Calculated properties

According to DFT-HSE06, a neutral lanthanum vacancy defect (VLa) in Al₃FeLa₃Si₂ [P31m, #157] (27-atom cell, from the pure elements) (remark: doubtful: it includes the strain energy of another functional's geometry) has a formation energy of -0.17 eV.

At the DFT-r2SCAN level, a neutral sulfur vacancy defect (VS) in H₂LiNaS₂ [C2, #5] (24-atom cell, from the pure elements) shows a formation energy of 2.52 eV.

According to PET-MAD-S 1.6 (machine-learned potential), a neutral indium-on-silver antisite defect (InAg) (site 3 of 3) in Ag₃Au₅In₆Sn₂ [Pmm2, #25] (32-atom cell, from the pure elements) has a formation energy of 0.30 eV.

According to optPBE-vdW, a neutral Pd vacancy (next to 4 Au, 4 Pd and 4 Sn) in Pd2AuSn [P4/mmm] (32-atom cell, from the pure elements) (remark: doubtful: it includes the strain energy of another functional's geometry) has a formation energy of 0.65 eV.

According to DFT-PBEsol, a neutral scandium vacancy defect (VSc) (site 1 of 3) in NO₅Sc₅ [C2/m, #12] (33-atom cell, from the pure elements) has a formation energy of 2.44 eV.

At the BEEF-vdW level, a neutral O interstitial in Ag6Cu5Al [Amm2] (36-atom cell, from the pure elements) (remark: doubtful: it includes the strain energy of another functional's geometry) shows a formation energy of -2.00 eV.

According to r²SCAN+rVV10, a neutral lutetium vacancy defect (VLu) (4-fold site) in Ga₃Lu₅O [Fmmm, #69] (36-atom cell, from the pure elements) has a formation energy of 2.73 eV.

At the DFT-r2SCAN level, a neutral oxygen interstitial (Oᵢ) in C₄HfTa₃ [Cmmm, #65] (32-atom cell, from the pure elements) shows a formation energy of 1.71 eV.

At the DFT-r2SCAN level, a neutral Li vacancy in Li2CrF6 [P42/mnm] (36-atom cell, from the pure elements) (remark: doubtful: it includes the strain energy of another functional's geometry) shows a formation energy of 6.40 eV.

At the DFT-PBEsol level, a neutral antimony vacancy defect (VSb) (site 1 of 4) in ordered GaAs₀.₅Sb₀.₅ [P1, #1] (48-atom cell, from the pure elements) (remark: doubtful) shows a formation energy of 2.31 eV.

According to DFT-HSE06, a neutral iron vacancy defect (VFe) in FeGe₂NaO₆ [C2/c, #15] (40-atom cell, from the pure elements) (remark: not the ground state; doubtful: it includes the strain energy of another functional's geometry) has a formation energy of 10.21 eV.

At the DFT-HSE06 level, a neutral lanthanum-on-yttrium antisite defect (LaY) in BC₂LaY [I4mm, #107] (25-atom cell, from the pure elements) (remark: doubtful: it includes the strain energy of another functional's geometry) shows a formation energy of 0.09 eV.

At the DFT-r2SCAN level, a neutral hafnium vacancy defect (VHf) in Hf₆In₂N [Fm-3m, #225] (36-atom cell, from the pure elements) shows a formation energy of 2.01 eV.

At the DFT-HSE06 level, a neutral nickel vacancy defect (VNi) in La₂Ni₂Sn [P4/mbm, #127] (30-atom cell, from the pure elements) (remark: doubtful: it includes the strain energy of another functional's geometry) shows a formation energy of 0.34 eV.

According to DFT-PBEsol, neutral interstitial aluminum (Alᵢ) in Al₆As₆GaP [R3m, #160] (42-atom cell, from the pure elements) has a formation energy of 2.64 eV.

According to DFT-r2SCAN, a neutral magnesium vacancy defect (VMg) (next to 1 Ca, 10 Mg and 1 Zr) in CaMg₁₄Zr [P-6m2, #187] (32-atom cell, from the pure elements) (remark: doubtful) has a formation energy of 0.62 eV.

According to DFT (LDA), a neutral sulfur interstitial (Sᵢ) in BaSi₂ [P6/mmm, #191] (36-atom cell, Ba-rich) (remark: doubtful: it includes the strain energy of another functional's geometry) has a formation energy of -0.08 eV.

At the WC level, a neutral titanium-on-copper antisite defect (TiCu) in AlCuTi₂ [Pmmm, #47] (32-atom cell, from the pure elements) (remark: doubtful: it includes the strain energy of another functional's geometry) shows a formation energy of 0.41 eV.

According to DFT-PBEsol, a neutral chlorine vacancy defect (VCl) in Cl₂FRb [P4/mmm, #123] (32-atom cell, from the pure elements) has a formation energy of 1.26 eV.

At the DFT-HSE06 level, a neutral indium vacancy defect (VIn) (site 1 of 4) in CaCu₄In₈ [C2/m, #12] (26-atom cell, from the pure elements) (remark: doubtful: it includes the strain energy of another functional's geometry) shows a formation energy of 0.27 eV.

At the DFT-HSE06 level, neutral interstitial niobium (Nbᵢ) in AlNb₂O₈Sc [Cm, #8] (36-atom cell, from the pure elements) (remark: doubtful: the cell isn't fully relaxed) shows a formation energy of 2.75 eV.

At the DFT-HSE06 level, a neutral tantalum-on-niobium antisite defect (TaNb) (site 1 of 2) in ordered Ta₀.₂Nb₀.₈C [R-3m, #166] (40-atom cell, from the pure elements) (remark: doubtful: it includes the strain energy of another functional's geometry) shows a formation energy of -0.11 eV.

According to BLYP, a neutral zinc-on-cadmium antisite defect (ZnCd) (site 2 of 4) in Cd₄HgTe₆Zn [Cm, #8] (36-atom cell, from the pure elements) (remark: doubtful: it includes the strain energy of another functional's geometry) has a formation energy of -0.27 eV.

At the DFT (LDA) level, neutral interstitial fluorine (Fᵢ) in BiF₆Na [R-3, #148] (32-atom cell, from the pure elements) (remark: doubtful: it includes the strain energy of another functional's geometry) shows a formation energy of 0.74 eV.